Simulation summary

| Crystal | Case | Theory | Remark | log10 of the net rate per site in s⁻¹ at 250 °C, for this reaction in the absence of competing ones | log10 of the net rate per site in s⁻¹ at 400 °C, for this reaction in the absence of competing ones | log10 of the net rate per site in s⁻¹ at 550 °C, for this reaction in the absence of competing ones |
|---|---|---|---|---|---|---|
| amorphous SiO₂ film surface with an areal OH density of 4.1/nm² | reaction [C2H5O]* + MoCl5 → Cl* + [C2H5O]MoCl4 at a full inhibitor layer of ethanol (bound by EtOH + OH* → C2H5O* + H2O; 3.4 per nm²), less one molecule per cell,, 1.45 nm² supercell, gas pressure 10 Pa | transition-state theory on r²SCAN+rVV10 | not checked against measurements; one patch of a glass that a learned potential made; the slab has a lower form; with estimated vibrations | -4.2 | -3.4 | -2.9 |